Simulation summary

Formula, Symmetry, System, Theory, Result
HfMgPtZn, F4̄3m, pressurized to 5 GPa, PBEsol, density of states within about 0.2 eV of the Fermi energy 0.430 states/eV per atom; mean Fermi velocity ⟨vF⟩ 4.223 10⁵ m/s
AuLuY₂Zn₂, P3̄m1, -, PBEsol, density of states within about 0.2 eV of the Fermi energy 0.742 states/eV per atom; shear modulus (VRH average) 34.96 GPa; VRH Young's modulus 91.49 GPa; elastic stiffness coefficient c11 132.1 GPa; elastic stiffness coefficient c12 56.86 GPa; elastic stiffness coefficient c13 51.11 GPa
Te₄TiZr, C2/m, -, rVV10, density of states within about 0.2 eV of the Fermi energy 0.413 states/eV per atom
BaInZn₃, I4mm, -, HSE06, density of states within about 0.2 eV of the Fermi energy 0.492 states/eV per atom
Au₂Ti₃W, P4/mmm, -, HISS, density of states within about 0.2 eV of the Fermi energy 0.497 states/eV per atom; spin polarisation in the vicinity of the Fermi level -5.29 %
NiPdSnTi, F4̄3m, -, PBEsol, density of states within about 0.2 eV of the Fermi energy 0.649 states/eV per atom; mean Fermi velocity ⟨vF⟩ 3.229 10⁵ m/s; elastic stiffness coefficient c11 163.6 GPa; elastic stiffness coefficient c12 171.8 GPa; elastic stiffness coefficient c44 63.01 GPa; unscreened plasma energy averaged over polarisation directions 3.555 eV
Mo₄Se₃, R3̄m, -, LDA, density of states within about 0.2 eV of the Fermi energy 0.562 states/eV per atom
NbPSe, Immm, -, r²SCAN, density of states within about 0.2 eV of the Fermi energy 0.402 states/eV per atom